Simulation summary

With PBEsol, we obtain for an Al substitutional on Pd in beta-PdCu (sublattice concentration 1/16) a unit cell dimension a of 2.959 Å, a mean distance between the dopant and its 8 nearest neighbours of 2.553 Å and a change in average atomic volume of -0.303 %.
With r²SCAN, we obtain for V6Mo5Ir in Immm a unit cell dimension a of 4.313 Å, a cell length b of 6.089 Å and a length of lattice vector c of 12.93 Å.
With r2SCAN+rVV10, we obtain for an In substitutional on Pb (site 3 of 3) in orthorhombic Pb$_4$SSe$_3$ in Pmm2 (doped with 25% indium) a unit cell dimension a of 4.235 Å, a cell length b of 8.540 Å, a length of lattice vector c of 6.030 Å, a mean distance between the dopant and its 6 nearest neighbours of 2.970 Å and a change in average atomic volume of -3.724 %.
With r²SCAN, we obtain for tetragonal TiMoN in P4/nmm a unit cell dimension a of 3.059 Å, a length of lattice vector c of 7.595 Å, a crystal density of 7.374 g/cm3, an avg. NN distance r$_{NN}$ of 2.078 Å and a shortest interatomic contact of 2.062 Å.
With PBEsol, we obtain for a H substitutional on N in hexagonal tricobalt nitride in P6$_3$22 (sublattice concentration 1/6) a unit cell dimension a of 4.448 Å, a length of lattice vector c of 4.254 Å, a mean distance between the dopant and its 6 nearest neighbours of 1.794 Å and a change in average atomic volume of -1.220 %.
With r²SCAN, we obtain for tetragonal YPdAuAg in I-4m2 a unit cell dimension a of 4.234 Å and a length of lattice vector c of 8.397 Å.
Calculations on In substituting for Pb (site 1 of 2) in NaScPb2O6 in R3 (1 in 6) with r²SCAN yield a unit cell dimension a of 5.570 Å, a length of lattice vector c of 14.78 Å, a mean distance between the dopant and its 6 nearest neighbours of 2.177 Å and a change in average atomic volume of -0.326 %.
Calculations on a Sb substitutional on Zn in tetragonal CdZnSi$_2$P$_4$ in I-4 (sublattice concentration 1/5) with r²SCAN yield a unit cell dimension a of 5.631 Å, a length of lattice vector c of 10.34 Å, a mean distance between the dopant and its 4 nearest neighbours of 2.685 Å and a change in average atomic volume of 2.092 %.
Calculations on monoclinic TaW$_2$S$_3$Se$_3$ in Cm with r2SCAN+D3(BJ) yield a unit cell dimension a of 17.13 Å, a cell length b of 3.293 Å, a length of lattice vector c of 6.501 Å, a crystal density of 8.350 g/cm3, an avg. NN distance r$_{NN}$ of 2.452 Å and a conventional-cell β of 107.1 deg.
Calculations on a Zr substitutional on Ca in tetragonal Ca$_2$RhAgN in P4/mmm (sublattice concentration 1/12) with r²SCAN yield a unit cell dimension a of 4.967 Å, a length of lattice vector c of 3.814 Å, a mean distance between the dopant and its 2 nearest neighbours of 2.233 Å and a change in average atomic volume of -1.676 %.
Calculations on S substituting for Se (4-fold site) in BaSe3 in Cmcm (4.17% S) with HSE06 yield a unit cell dimension a of 8.506 Å, a cell length b of 10.83 Å, a length of lattice vector c of 5.979 Å, a mean distance between the dopant and its 2 nearest neighbours of 2.225 Å and a change in average atomic volume of -0.151 %.
With HSE06, we obtain for a Cl substitutional on O (site 1 of 2) in orthorhombic caesium dihydrogen arsenate (sublattice concentration 1/16) a unit cell dimension a of 11.83 Å, a cell length b of 11.65 Å, a length of lattice vector c of 8.132 Å, a mean dopant–nearest-neighbour distance of 1.979 Å and a change in average atomic volume of 6.754 %.